First-principles data

When Mg2SnGeP4 (No. 82) is calculated with DFT-HSE06, the calculated band gap is 2.27 eV.
When a (100) slab of Dy6Ni2Ga intermetallic (No. 71) (treated as non-magnetic) is calculated with DFT-r2SCAN, the WF is 2.88 eV.
We ran G₀W₀@r2SCAN (with r2SCAN's spin-orbit coupling added) on magnesium cadmium selenide (MgCd2Se3) (No. 44) and found that its calculated lowest direct energy gap at the G0W0 level including spin–orbit interaction is 2.49 eV and its calculated energy difference between the lowest direct and fundamental quasiparticle gaps (G₀W₀ including spin–orbit coupling) is 0.00 eV.
When ordered Cd0.25Zn0.75Te (No. 215) is calculated with strained cells' levels (r2SCAN, without spin-orbit coupling), the deformation potential Ξ of the conduction band is 6.5 eV.
When Ti2SnC MAX phase is calculated with r2SCAN, from the optical spectrum, the free-carrier plasma energy is 4.63 eV.
When tantalum carbide (Ta4C3) (No. 12) is calculated with DFT-r2SCAN, the density is 14.61 g/cm3, the energy above the lowest-energy combination of other phases is 22 meV/atom, the cohesive energy of the solid is 8.46 eV per atom and the DOS at the Fermi level is 0.35 per eV per atom.
When a (101) slab of CrB-type MnB is calculated with DFT-r2SCAN, the WF is 4.87 eV.
We ran DFT-r2SCAN on the (100) surface of Cu2GeO3 (Cmc21) and found that its E_vac − E_VBM is 4.90 eV.